First-principles data

Task: estimate the DFT-r2SCAN result for the (11-20) surface of ZrTiN2 (zirconium titanium nitride) in R-3m (d_slab = 9.3 Å).
Answer: mean distance to the nearest neighbour 2.096 Å, distance between the film's outermost nuclei 7.699 Å and shortest distance between two atoms 1.986 Å

Q: What does DFT-r2SCAN give for the (11-20) surface of ScNbC2 (scandium niobium carbide) in R-3m (d_slab = 8.0 Å)?
A: The surface energy is 3.2 J/m2.

Q: What does DFT-PBEsol give for a Sc2TiSiO7(010) slab in Cm (d_slab = 4.3 Å)?
A: The electron affinity is 2.1 eV.

Task: estimate the DFT-r2SCAN result for an ultrathin sheet of In2TeS (remark: doubtful).
Answer: ionization energy 6.1 eV